At the PET-OMat-S+D3(BJ) (machine-learned potential) level, neutral In_Ga in InGaN₂ (P3m1, #156) (36-atom supercell, elemental reference states) shows a formation energy of 0.88 eV.
At the r2SCAN+rVV10 level, a neutral Te vacancy in SnTe2 (I41/amd) (24-atom cell, Te-rich) (remark: doubtful: it includes the strain energy of another functional's geometry) shows a formation energy of 0.50 eV.
At the LDA level, neutral Sn_Ge (next to 3 S and 3 Se) in SnGe₂SSe₂ (P3m1, #156) (24-atom supercell, elemental reference states) shows a formation energy of -0.22 eV.
At the GGA-PBEsol level, a neutral Sb-on-In antisite in β-tin-type InSb (I-4m2) (32-atom cell, Sb-rich) shows a formation energy of 0.25 eV.
At the PET-OMAD-S+D3(BJ) (machine-learned potential) level, neutral v_W (site 4 of 4) in W₄Se₇Te (Cm, #8) (24-atom supercell, elemental reference states) shows a formation energy of 3.44 eV.
According to SCAN, neutral Si_Ge (site 4 of 10) in Ge₅Si₃ (Cm, #8) (32-atom supercell, Ge-rich conditions) (remark: doubtful: it includes the strain energy of another functional's geometry) has a formation energy of -0.06 eV.
At the LDA level, neutral v_Zn (site 5 of 5) in Cd₅Zn₅S₂Te₈ (P1, #1) (40-atom supercell, elemental reference states) (remark: doubtful) shows a formation energy of 1.90 eV.
At the r²SCAN level, a neutral Na-on-Ni antisite in Na2NiO2 (Immm) (35-atom cell, from the pure elements) shows a formation energy of 0.85 eV.
According to PET-OMat-S (machine-learned potential), a neutral Pt vacancy in PtTe (R-3m) (28-atom cell, Te-rich) has a formation energy of 1.22 eV.
According to GGA-PBE, a neutral Cu vacancy (site 1 of 2) in Cu2O (Cmme) (under +2.4% of biaxial strain in the (110) plane, 24-atom cell, O-rich) has a formation energy of -0.11 eV.
At the LDA level, a neutral Ar interstitial in In2AlP3 (P3m1) (24-atom cell, from the pure elements) (remark: doubtful: it includes the strain energy of another functional's geometry) shows a formation energy of 3.67 eV.
At the PET-OMat-S (machine-learned potential) level, neutral Co_Ni in Co₂NiSi₆ (Immm, #71) (36-atom supercell, elemental reference states) shows a formation energy of -0.08 eV.
According to r²SCAN, neutral v_S (site 2 of 5) in W₂MoS₅Te (Cm, #8) (27-atom supercell, elemental reference states) (remark: doubtful: it includes the strain energy of another functional's geometry) has a formation energy of 3.03 eV.
At the PBE+D3 level, a neutral Se vacancy (site 6 of 6) in Bi4Se3Te3 (Pm) (40-atom cell, from the pure elements) (remark: doubtful: it includes the strain energy of another functional's geometry) shows a formation energy of 1.61 eV.
At the GGA-PBEsol level, a neutral Al vacancy in ThAl4C4 (I4/m) (27-atom cell, from the pure elements) shows a formation energy of 5.97 eV.
At the MACE-MPA-0+D3(BJ) (machine-learned potential) level, neutral v_In in CuPt-type InAlP₂ (28-atom supercell, elemental reference states) shows a formation energy of 2.84 eV.
At the PET-OMat-S (machine-learned potential) level, neutral v_C in Hf₄C₃N (Pm3̄m, #221) (32-atom supercell, elemental reference states) shows a formation energy of 1.79 eV.
At the LDA level, neutral Hᵢ in GaAl₃N₄ (P4̄3m, #215) (32-atom supercell, elemental reference states) shows a formation energy of 2.94 eV.
According to PET-OMat-S (machine-learned potential), a neutral Sb vacancy in GaAlPSb (Pmm2) (32-atom cell, from the pure elements) has a formation energy of 1.89 eV.
According to GGA-PBE, neutral v_Co (next to 1 P, 3 Sb and 4 Zr) in Zr₂Co₂PSb (R3m, #160) (24-atom supercell, elemental reference states) has a formation energy of 1.50 eV.
At the r²SCAN level, a neutral H interstitial in Hf3ZrS8 (P-3m1) (36-atom cell, from the pure elements) (remark: doubtful: it includes the strain energy of another functional's geometry) shows a formation energy of 1.00 eV.
According to GGA-PBEsol, neutral Gaᵢ in CuPt-type Ga₂AsSb (28-atom supercell, elemental reference states) (remark: doubtful: it includes the strain energy of another functional's geometry) has a formation energy of 1.48 eV.
At the LDA level, neutral Sb_P in In₂PSb (P3m1, #156) (36-atom supercell, elemental reference states) (remark: doubtful: it includes the strain energy of another functional's geometry) shows a formation energy of -0.26 eV.
According to r²SCAN, a neutral In vacancy (next to 1 As and 3 Sb) in In3NAsSb (P3m1) (24-atom cell, from the pure elements) (remark: doubtful: it includes the strain energy of another functional's geometry) has a formation energy of 1.60 eV.
At the PET-OMat-S (machine-learned potential) level, neutral v_W in NbW₂CN₂ (P6̄m2, #187) (24-atom supercell, elemental reference states) shows a formation energy of 2.63 eV.
According to SevenNet-0 (machine-learned potential), neutral Asᵢ in GaAlPAs (P3m1, #156) (36-atom supercell, elemental reference states) has a formation energy of 2.25 eV.
At the MACE-MPA-0+D3(BJ) (machine-learned potential) level, neutral v_Cd in CdCl2-type CdBr₂ (36-atom supercell, Br-rich conditions) shows a formation energy of -0.43 eV.
At the PBE+D3(BJ) level, a neutral Ga-on-P antisite in zinc-blende GaP (F-43m) (32-atom cell, P-rich) (remark: doubtful: it includes the strain energy of another functional's geometry) shows a formation energy of 3.61 eV.
At the GGA-PBEsol level, neutral Ag_Al in Li₂AgAl (F4̄3m, #216) (32-atom supercell, elemental reference states) shows a formation energy of 0.35 eV.
According to PBE+D3(BJ), a neutral H interstitial in 2H-WSe2 (P63/mmc) (24-atom cell, W-rich) has a formation energy of 1.07 eV.
According to LDA, neutral v_Ge in GeSn₃ (P2/m, #10) (32-atom supercell, Sn-rich conditions) has a formation energy of 0.97 eV.
At the r2SCAN+rVV10 level, neutral v_Pd in LaPd₂As₂ (I4/mmm, #139) (25-atom supercell, elemental reference states) (remark: doubtful: it includes the strain energy of another functional's geometry) shows a formation energy of 0.65 eV.